With r2SCAN+rVV10, we obtain for Y- and F-doped o-Hf₀.₅Zr₀.₅O₂ (Pca2₁), Y on 12.5% of cation sites and F on 6.25% of anion sites (unstressed, one Hf₁₄Zr₁₄Y₄O₆₀F₄ special quasi-random structure, single-domain, long axis labelled 1, positive 3 along the polarization relative to the fluorite parent phase) a clamped-ion piezoelectric constant e33 of 0.55 C/m2, an e33 (internal-strain contribution) of -1.91 C/m2 and a clamped-ion C33 of 417 GPa.

Calculations on Sc/V co-substituted Pca2₁ HfO₂ (Sc on 9.38% of cation sites, V on 9.38% of cation sites) (unstressed, one Hf₂₆Sc₃V₃O₆₄ special quasi-random structure, single-domain, long axis labelled 1, positive 3 along the polarization relative to the fluorite parent phase) with r2SCAN+rVV10 (remark: functionals disagree widely) yield a clamped-ion piezoelectric constant e33 of 0.57 C/m2 and an e33 (internal-strain contribution) of -2.42 C/m2.